WC-type vanadium nitride by rSCAN → energy of formation -1.39 eV/atom; vs measured: VN (Fm-3m): formation enthalpy -52 kcal/mol (298 K)
WGe2 (tungsten digermanide) (No. 139) by r2SCAN → volume 15.1 Å³/atom
GeTe (P63/mmc) by AM05 → calculated band gap 0.00 eV; vs measured: GeTe (R3m): optical gap 0.8 eV (crystalline, approximate absorption edge, probably Burstein-shifted above the true gap)
TiMoN2 (P3m1), -3% biaxial strain in the (0001) plane by PBE → net moment 0.00 μB/atom
Pb4SSeTe2 (No. 160), ε_biax = +2% in the (0001) plane by HSE06 (remark: doubtful: the step to a band edge, which was taken from another method's bands, may not hold here) → calculated smallest direct gap 0.820 eV
Mg2Cd2ZnHgTe6 (C2) by r2SCAN → mean electron mass 0.12 m_e
Y2Hf2O5Se2 (I4/mmm), at 4 GPa by PBE0 → calculated smallest direct gap 3.696 eV
Co2PF (No. 166) by r2SCAN → density of states within about 0.2 eV of the Fermi level 0.664 states/eV per atom, mean Fermi velocity 2.838 10⁵ m/s
Sr2HfZrO6 (No. 14), ε_biax = +0.8% in the (001) plane by r2SCAN → energy relative to the unstrained cell 1.574 meV/atom, mean in-plane stress, positive in tension 2.465 GPa
ThNi2 (No. 227) by SevenNet-0 (machine-learned potential) → lowest optical phonon at the zone centre (negative if imaginary) 72.84 cm⁻¹
Mg3Cd3S4Se2 (Cm) by PBE0@PBE → calculated band gap 2.10 eV
In2SbAs (No. 115), biaxially strained by +3% in the (001) plane, cell otherwise fixed by PET-OMAD-S (machine-learned potential) → energy relative to the unstrained cell 16.92 meV/atom, mean in-plane stress, positive in tension 2.671 GPa